First-principles data

LiLaIn6 (P4/mmm) was studied in PBEsol (remark: doubtful: the k-mesh, or the interpolation on it, may be too coarse), where its lattice parameter a equals 4.647 Å, its c equals 8.970 Å, its ρ equals 7.155 g/cm^3, its mean nearest-neighbor separation equals 3.158 Å and its smallest first-neighbour distance of lanthanum equals 3.286 Å.
A sheet of GaS (-0.8% uniaxial strain along a shortest lattice vector) was studied in HSE06@PBE, where its ionization energy equals 6.8 eV.
Within PBE, Ga2PAs (P-4m2) (remark: without LO-TO splitting) is found to have a top zone-centre optical mode of 347 1/cm.
Within r²SCAN+rVV10, Pb2AlTaO6 (Fm-3m) is found to have a CBM effective mass of 0.28 mₑ.
zinc-blende AlP (-2.4% biaxial strain in the (110) plane) was studied in GW (G₀W₀@PBE), where its calculated band gap Eg equals 2.0 eV. Experimentally, unstrained AlP (F-43m) has a band gap of 2.42 eV (298 K).
Within LDA, NiZn (R-3m) is found to have a ρ of 9.142 g/cm^3, a mean nearest-neighbor separation of 2.466 Å, a lattice parameter a of 2.571 Å, a c of 11.81 Å and a ⟨dNN⟩ (Ni site, 12-fold coordination) of 2.518 Å.
B8 FeO (P63/mmc) was studied in HSE03, where its magnetic moment per atom equals 0.0 μ_B/atom.
Within PBE+D3(BJ), ordered Sn0.5Ge2Si0.5N4 (Pm) (-2.4% uniaxial strain along [100]) is found to have a CBM effective mass of 0.27 mₑ.
Within rev-vdW-DF2, MoV2NbC4 (Pmm2) (at 5 GPa) is found to have a DOS within ~0.2 eV of EF of 0.770 states/eV per atom.
Within RPBE, In2GaPAs2 (P3m1) is found to have a lowest zone-center optical phonon frequency (negative if imaginary) of 42.15 1/cm.
A sheet of ReMoO6 was studied in LDA, where its DOS at EF equals 0.200 states/eV per atom.
Within MACE-MPA-0+D3(BJ) (machine-learned potential), Mg3CdZn4O8 (Pm) is found to have a Voigt–Reuss–Hill shear modulus of 36.20 GPa, a Young's modulus (Voigt–Reuss–Hill average) of 99.00 GPa, a ν (Hill average) of 0.367, a polycrystalline longitudinal sound velocity of 6.016 km/s, a polycrystalline shear wave velocity of 2.755 km/s and a Debye temperature derived from elastic moduli of 398.2 K.